At the r2SCAN level, the (101) surface of Tc2P (Pnma) shows an adsorption energy of the undissociated H₂O molecule with the r²SCAN meta-GGA of -0.68 eV. According to r2SCAN, the (001) surface of Hf9Si8N16 (C2/m) has an adsorption energy of the undissociated H₂O molecule with the r²SCAN meta-GGA of -0.15 eV. At the r2SCAN level, the (010) surface of Ti2ZnN (Cmcm) shows an adsorption energy of the undissociated H₂O molecule with the r²SCAN meta-GGA of -0.42 eV. According to r2SCAN, an orthorhombic Ir₂Ca₂NaO₇(100) slab (No. 36) has an adsorption energy of the undissociated H₂O molecule with the r²SCAN meta-GGA of -0.97 eV. At the r2SCAN level, a trigonal RuW(0001) slab (No. 164) shows an adsorption energy of the undissociated H₂O molecule with the r²SCAN meta-GGA of -0.41 eV. According to r2SCAN, the (0001) face of ikunolite (Bi₄S₃) (No. 166) has an adsorption energy of the undissociated H₂O molecule with the r²SCAN meta-GGA of -0.17 eV. At the r2SCAN level, a monoclinic NiCo₉Fe₅Si₅(100) slab (No. 4) shows an adsorption energy of the undissociated H₂O molecule with the r²SCAN meta-GGA of -0.58 eV. According to r2SCAN, a rhombohedral AuNb₂C(0001) slab (No. 166) has an adsorption energy of the undissociated H₂O molecule with the r²SCAN meta-GGA of -0.27 eV. According to r2SCAN, a monoclinic ordered CoGe₀.₃Si₀.₇(001) slab (No. 4) has an adsorption energy of the undissociated H₂O molecule with the r²SCAN meta-GGA of -0.21 eV. According to r2SCAN, the (001) surface of Nb3ReAu2 (P2/m) has an adsorption energy of the undissociated H₂O molecule with the r²SCAN meta-GGA of -0.26 eV. According to r2SCAN, the (100) surface of BiZn6InSn4O6 (Pm) has an adsorption energy of the undissociated H₂O molecule with the r²SCAN meta-GGA of -1.17 eV. At the r2SCAN level, a tetragonal NbHfC₂(110) slab (No. 129) shows an adsorption energy of the undissociated H₂O molecule with the r²SCAN meta-GGA of -0.74 eV. At the r2SCAN level, a hexagonal Nb₃C₂As(10-10) slab (No. 194) shows an adsorption energy of the undissociated H₂O molecule with the r²SCAN meta-GGA of -0.91 eV.